Calculated properties

Compound & Case & Method & Result \\
\hline
second TS in the aqueous Sc-O bond-breaking reaction between HCl and the ScCl$_{2}$(H$_{2}$O)-OSc(OH)$_{2}$(H$_{2}$O) cluster model of Sc$_{2}$O$_{3}$ & 3 further explicit waters, etchant at 1 mol/L, its parts already together, a path on which the metal first binds the new group; at this point: Sc-O breaks & ωB97M-V/SMD//B3LYP-D4 & Sc-O Wiberg bond order (bond to the leaving group) 0.07; intrinsic atomic orbital charge on the central Sc 1.09 e; intrinsic atomic orbital charge on the leaving O -0.84 e \\
second transition state of attack by aqueous HF with H$_{3}$O⁺ on the Sc$_{2}$O$_{3}$ model cluster Sc(OH)$_{2}$(H$_{2}$O)-OSc(OH)$_{2}$(H$_{2}$O) (Sc–O cleavage pathway) & 3 further explicit waters, etchant at 1 mol/L, its parts already together, a path on which the metal first binds the new group; at this point: Sc-O breaks & ωB97M-V/SMD//B3LYP-D4 & Sc-O Wiberg bond order (bond to the leaving group) 0.10 \\